Task: estimate the r2SCAN result for Au3Zn5 (Cmmm).
Answer: calculated band-gap energy (incl. SOC) 0.00 eV

Q: What does HSE06 give for ScTaC2 (R-3m)?
A: The calculated band-gap energy (incl. SOC) is 0.00 eV.

Q: What does HSE06 give for Pt3Sb2 (Ibam)?
A: The calculated band-gap energy (incl. SOC) is 0.00 eV.

Task: estimate the r2SCAN result for SrIr3B2 (P6/mmm).
Answer: calculated band-gap energy (incl. SOC) 0.00 eV